formula; symmetry; system; experiment; functional; bulk modulus B0 [GPa]
cubic lithium iodide; -; -; bulk modulus 17.1 GPa (NaCl structure, 298 K, adiabatic); GGA-PBE; 19
SiGe; P3m1; -; -; r²SCAN; 85
Pd4Ga3Si (palladium gallium silicide); R3; -; -; PET-MAD-S 1.6 (machine-learned potential); 139
Hg5S2Se2Te; Imm2; -; -; Stillinger-Weber (force field); 55
SnCdS2 (tin cadmium sulfide); P4/mmm; -; -; MACE-MPA-0 (machine-learned potential); 56
magnesia (MgO); -; -; bulk modulus 160 GPa (periclase, isothermal); PET-MAD-S 1.6 (machine-learned potential); 163
Cu2O; Pn-3m; -; bulk modulus 105.7 GPa (Cu2O type, 293 K, adiabatic, Hill average from single-crystal elastic constants, ultrasonic pulse); r²SCAN; 127
NaSn3; Pm-3m; on the lattice of NaPb3; -; MACE-MPA-0 (machine-learned potential); 21